Calculated properties

Calculations on the formation of RuF4 and CO2 from RuOF4 and CO by gas-phase O-atom transfer with ωB97M-V//ωB97X-D3(BJ) (remark: this method missed its lab check on transition metals' reaction enthalpies) yield a ΔHr(T = 298 K) of -230.7 kJ mol⁻¹, a Gibbs free energy of reaction at 100 °C and 1 bar of -238.7 kJ mol⁻¹, a Gibbs free energy of reaction at 200 °C and 1 bar of -240.7 kJ mol⁻¹, a Gibbs free energy of reaction at 300 °C and 1 bar of -242.5 kJ mol⁻¹ and a Gibbs free energy of reaction at 400 °C and 1 bar of -244.3 kJ mol⁻¹.
Calculations on the gas-phase reaction HfCp(NMe2)3 + H2O → Hf(NMe2)3(OH) + CpH with ωB97M(2)//PBE0-D3(BJ) (remark: not checked against measurements) yield a 298 K reaction enthalpy of 31.2 kJ mol⁻¹.